Task: estimate the r2SCAN meta-GGA result for K2TaNbO6 [R3m] (remark: doubtful).
Answer: hole mass (harmonic mean over directions) 1.490 m_e

Q: What does AK13 give for H8Zn3P2O12 [P21/c] (remark: doubtful)?
A: The hole mass (harmonic mean over directions) is 5.215 m_e.

Q: What does DFT (PBEsol) give for triclinic HfSnMo2O10 [P-1, triclinic] (remark: doubtful)?
A: The hole mass (harmonic mean over directions) is 2.832 m_e.

Task: estimate the WC result for orthorhombic Pb4SnSe2Te3 [Imm2, orthorhombic] (+3% biaxial strain in the (010) plane).
Answer: hole mass (harmonic mean over directions) 0.159 m_e

Task: estimate the r²SCAN+D3(BJ) result for monoclinic HSbTe2 [C2/m, monoclinic].
Answer: hole mass (harmonic mean over directions) 0.516 m_e and median energy of the optical transitions 2.846 eV

Task: estimate the DFT (PBEsol) result for trigonal In5GaP6 [P3m1, trigonal].
Answer: hole mass (harmonic mean over directions) 0.149 m_e

Task: estimate the r²SCAN+D3(BJ) result for C5H12Cl2N4OZn [P-1] (at 6 GPa) (remark: doubtful: two programs disagree under rVV10).
Answer: hole mass (harmonic mean over directions) 5.394 m_e

Q: What does rev-vdW-DF2 give for triclinic PdS2Br6 [P-1, triclinic] (at 2 GPa) (remark: doubtful)?
A: The hole mass (harmonic mean over directions) is 1.022 m_e.

Q: What does r2SCAN meta-GGA give for orthorhombic GaB3N4 [Imm2, orthorhombic] (remark: doubtful)?
A: The hole mass (harmonic mean over directions) is 0.736 m_e.

Q: What does r2SCAN meta-GGA give for a free-standing 2D crystal of SnO2?
A: The hole mass (harmonic mean over directions) is 3.443 m_e and the mean in-plane Young's modulus of the sheet is 134.8 N/m.

Q: What does r²SCAN+rVV10 give for rhombohedral Pb2CaB6O12 [R-3, rhombohedral] (-0.75% biaxial strain in the (0001) plane)?
A: The hole mass (harmonic mean over directions) is 1.491 m_e, the energy relative to the unstrained cell is 1.052 meV/atom and the mean in-plane stress, positive in tension is -1.523 GPa.

Q: What does DFT (PBEsol) give for tetragonal HfV2WO10 [P4, tetragonal] (remark: doubtful)?
A: The hole mass (harmonic mean over directions) is 0.585 m_e.

Task: estimate the r2SCAN meta-GGA result for RbMgIrCl6 [P312] (remark: doubtful).
Answer: hole mass (harmonic mean over directions) 3.594 m_e

Task: estimate the TASK result for hexagonal RbCuSe [P63/mmc, hexagonal].
Answer: hole mass (harmonic mean over directions) 0.318 m_e

Task: estimate the r2SCAN meta-GGA result for tetragonal Ga8P7Sb [I-42m, tetragonal].
Answer: hole mass (harmonic mean over directions) 0.224 m_e

Q: What does r²SCAN+D3(BJ) give for paraelectric thiourea (CH4N2S) (at 6 GPa) (remark: doubtful)?
A: The hole mass (harmonic mean over directions) is 1.000 m_e.

Q: What does r²SCAN+SOC give for trirutile-type MgTa2O6?
A: The hole mass (harmonic mean over directions) is 1.967 m_e.

Q: What does r²SCAN+D3(BJ) give for triclinic C14H12Cl6Si2 [P-1, triclinic] (at 0.5 GPa) (remark: doubtful)?
A: The hole mass (harmonic mean over directions) is 4.806 m_e.

Task: estimate the DFT (PBEsol) result for rhombohedral MgHgBe2Te4 [R3m, rhombohedral].
Answer: hole mass (harmonic mean over directions) 0.231 m_e

Task: estimate the GLLB-SC result for monoclinic Si2H4O2SSe [Pc, monoclinic] (at 3 GPa).
Answer: hole mass (harmonic mean over directions) 2.356 m_e

Q: What does r2SCAN meta-GGA give for Ca2ZnO3 [P-3m1]?
A: The hole mass (harmonic mean over directions) is 0.932 m_e.

Q: What does PBEsol+D3(BJ) give for monoclinic Cs2Rb2AgAuP2 [C2, monoclinic]?
A: The hole mass (harmonic mean over directions) is 1.604 m_e.

Q: What does optB88-vdW give for trigonal AlAsSiS [P3m1, trigonal] (+1% biaxial strain in the (0001) plane)?
A: The hole mass (harmonic mean over directions) is 0.514 m_e.

Q: What does DFT (PBEsol) give for cubic NaAu3TiTe4 [P-43m, cubic]?
A: The hole mass (harmonic mean over directions) is 0.280 m_e.

Task: estimate the DFT-LDA result for orthorhombic Pb2SnHf3O9 [Cmmm, orthorhombic] (remark: doubtful).
Answer: hole mass (harmonic mean over directions) 0.482 m_e

Q: What does r²SCAN+D3(BJ) give for monoclinic C6H8N8O8 [C2/m, monoclinic] (at 4.5 GPa)?
A: The hole mass (harmonic mean over directions) is 1.005 m_e.

Q: What does DFT (PBEsol) give for monoclinic AgCNS (-1% biaxial strain in the (100) plane) (remark: doubtful: it relaxed to a cell whose proportions differ from the given one's by over 8%)?
A: The hole mass (harmonic mean over directions) is 1.080 m_e, the energy relative to the unstrained cell is 0.054 meV/atom and the mean in-plane stress, positive in tension is -0.067 GPa.

Task: estimate the DFT-LDA result for Na2CuCl3 [I4/mmm].
Answer: hole mass (harmonic mean over directions) 1.337 m_e

Task: estimate the HSE06+D3 result for triclinic C6H5IN2 [P-1, triclinic] (at 4 GPa) (remark: doubtful).
Answer: hole mass (harmonic mean over directions) 4.078 m_e

Q: What does HSE06 hybrid DFT give for cubic SrPtF6 [Fm-3m, cubic] (+4.5% biaxial strain in the (001) plane) (remark: doubtful)?
A: The hole mass (harmonic mean over directions) is 7.657 m_e.

Task: estimate the rSCAN result for rhombohedral Mn3WO6 [R-3, rhombohedral] (-0.5% uniaxial strain along [11-20]) (remark: not the ground state; doubtful).
Answer: hole mass (harmonic mean over directions) 2.291 m_e

Q: What does DFT (PBEsol) give for monoclinic Cd2Zn2Se3Te [C2, monoclinic]?
A: The hole mass (harmonic mean over directions) is 0.163 m_e.